DFT results

[band alignment in G0W0 (on r2SCAN's bands)] TlGa₂(BO₃)₃(102̄) surface (C2/c): ionization energy (G0W0) = 9.33 eV, G0W0 electron affinity of the most stable surface = 4.33 eV
[band alignment in G0W0 (on r2SCAN's bands)] In2Ga2O3(AsO4)2 (P321), (0001) surface: ionization energy (G0W0) = 11.12 eV, G0W0 electron affinity of the most stable surface = 7.60 eV
[band alignment in G0W0 (on r2SCAN's bands)] InClF₂(101̄0) surface (P3₂21) (remark: from the mean of two faces 0.4 eV apart): ionization energy (G0W0) = 11.18 eV, G0W0 electron affinity of the most stable surface = 5.57 eV
[band alignment in G0W0 (on r2SCAN's bands)] Ag2MgSiSe3S (Cm), (001) surface: ionization energy (G0W0) = 6.00 eV, G0W0 electron affinity of the most stable surface = 3.76 eV
[band alignment in G0W0 (on r2SCAN's bands)] Ga2AlGe3As3O18 (P321), (10-10) surface: ionization energy (G0W0) = 9.79 eV, G0W0 electron affinity of the most stable surface = 6.49 eV
[band alignment in G0W0 (on r2SCAN's bands)] RbLi₂Sc₃O₆(011̄4) surface (P3̄m1): ionization energy (G0W0) = 6.03 eV, EA (G0W0) = 0.06 eV
[band alignment in G0W0 (on r2SCAN's bands)] Sn₃Br₄F₈(100) surface (P2₁/c): ionization energy (G0W0) = 9.44 eV, G0W0 electron affinity of the most stable surface = 4.97 eV
[band alignment in G0W0 (on r2SCAN's bands)] InNbMoO₇(001) surface (P2₁/m): ionization energy (G0W0) = 9.48 eV, G0W0 electron affinity of the most stable surface = 6.40 eV
[band alignment in G0W0 (on r2SCAN's bands)] BiScSnO₆(110) surface (P4₂nm): ionization energy (G0W0) = 8.99 eV, G0W0 electron affinity of the most stable surface = 6.39 eV
[band alignment in G0W0 (on r2SCAN's bands)] luzonite Ga₀.₇₅Al₀.₂₅As(110) surface: ionization energy (G0W0) = 5.93 eV, G0W0 electron affinity of the most stable surface = 4.03 eV
[G0W0 from r2SCAN, with the vacuum from r2SCAN] LaO(NO₃) (P6̄2c), (101̄0) surface plane: ionization energy (G0W0) = 6.18 eV, EA (G0W0) = 1.91 eV
[band alignment in G0W0 (on r2SCAN's bands)] HgZn(SH)SCl(001) surface (P2₁/m): ionization energy (G0W0) = 8.13 eV, EA (G0W0) = 5.03 eV
[band alignment in G0W0 (on r2SCAN's bands)] W₂Sb₂O₁₁(0001) surface (R32): ionization energy (G0W0) = 10.63 eV, G0W0 electron affinity of the most stable surface = 5.25 eV
[G0W0 from r2SCAN, with the vacuum from r2SCAN] LiBa₂Mg₂Al₅N₈(011̄) surface (P1̄): ionization energy (G0W0) = 3.52 eV, EA (G0W0) = -0.51 eV
[G0W0 from r2SCAN, with the vacuum from r2SCAN] LiGaAlSbO₆(010) surface (Pna2₁): ionization energy (G0W0) = 9.53 eV, EA (G0W0) = 4.26 eV
[G0W0 from r2SCAN, with the vacuum from r2SCAN] LiCdZn₇GaSe₂S₈(001) surface (P2₁): ionization energy (G0W0) = 6.95 eV, EA (G0W0) = 4.18 eV
[band alignment in G0W0 (on r2SCAN's bands)] LiAl₂SbTe₂(001) surface (I4̄m2): ionization energy (G0W0) = 4.85 eV, G0W0 electron affinity of the most stable surface = 2.36 eV
[band alignment in G0W0 (on r2SCAN's bands)] NaMg2AlTe4 (I-42m), (101) surface, against: water (remark: about 0.3 eV more on a face of like energy): ionization energy (G0W0) = 6.82 eV, EA (G0W0) = 2.95 eV, hole driving force for water oxidation (G0W0, pH 7) = 1.57 eV
[band alignment in G0W0 (on r2SCAN's bands)] BiVMoO7 (P21), (001) surface: ionization energy (G0W0) = 9.36 eV, G0W0 electron affinity of the most stable surface = 6.64 eV
[band alignment in G0W0 (on r2SCAN's bands)] WSeS(0001) surface (P3̄m1) (remark: about 0.7 eV more on a face of like energy): ionization energy (G0W0) = 4.68 eV, EA (G0W0) = 3.69 eV
[band alignment in G0W0 (on r2SCAN's bands)] Cs2NaAlAs2 (Ibam), (100) surface (remark: a learned potential puts a cut that couldn't be used 0.08 J/m² lower): ionization energy (G0W0) = 3.33 eV, EA (G0W0) = 0.80 eV
[band alignment in G0W0 (on r2SCAN's bands)] Ta2WMo2O14 (C2/m), (001) surface: ionization energy (G0W0) = 9.71 eV, G0W0 electron affinity of the most stable surface = 6.16 eV
[band alignment in G0W0 (on r2SCAN's bands)] In₅O₅(OH)Cl₄(001) surface (P2₁/m): ionization energy (G0W0) = 8.80 eV, G0W0 electron affinity of the most stable surface = 4.52 eV
[band alignment in G0W0 (on r2SCAN's bands)] YScRh₂Te₂(110) surface (I4̄2d) (remark: about 0.3 eV more on a face of like energy): ionization energy (G0W0) = 3.83 eV, EA (G0W0) = 3.05 eV
[band alignment in G0W0 (on r2SCAN's bands)] NaAcTe2 (R-3m), (0001) surface (remark: about 0.9 eV more on a face of like energy): ionization energy (G0W0) = 4.95 eV, G0W0 electron affinity of the most stable surface = 2.18 eV
[band alignment in G0W0 (on r2SCAN's bands)] InAsO₄(112) surface (Cmcm): ionization energy (G0W0) = 9.47 eV, G0W0 electron affinity of the most stable surface = 5.11 eV
[band alignment in G0W0 (on r2SCAN's bands)] PbBi₂Sc₂SnO₁₂(010) surface (Cmm2): ionization energy (G0W0) = 8.87 eV, G0W0 electron affinity of the most stable surface = 6.70 eV
[band alignment in G0W0 (on r2SCAN's bands)] Tm₂MgCS₂(011̄2) surface (P3̄m1), against: TiO2 (remark: 4f levels left out): ionization energy (G0W0) = 4.80 eV, EA (G0W0) = 3.43 eV, Ev(rutile TiO₂) − Ev at the G0W0 level = -3.36 eV, G0W0 quasiparticle barrier height min(Φe, Φh) from TiO₂ (rutile) = -3.36 eV
[G0W0 from r2SCAN, with the vacuum from r2SCAN] PbCd₇Cl₁₂F₆(0001) surface (P312): ionization energy (G0W0) = 9.91 eV, EA (G0W0) = 5.86 eV
[band alignment in G0W0 (on r2SCAN's bands)] Cs₂K₂MgIn₂As₄(100) surface (Pccm): ionization energy (G0W0) = 3.20 eV, EA (G0W0) = 1.40 eV
[band alignment in G0W0 (on r2SCAN's bands)] Hg(OH)F(010) surface (P2₁2₁2₁): ionization energy (G0W0) = 8.40 eV
[band alignment in G0W0 (on r2SCAN's bands)] CrW₂O₉(001) surface (P1̄) (remark: the crystal distorts in a learned potential): ionization energy (G0W0) = 9.79 eV, G0W0 electron affinity of the most stable surface = 6.12 eV